DFT results

optB88-vdW gives Ca4La4IrRu in I4/mmm (remark: doubtful: the cell and its end members may not have kept one structure) an enthalpy of mixing ΔH_mix from the P4/mmm end members Ca2La2Ru and Ca2La2Ir of 5.244 meV per atom.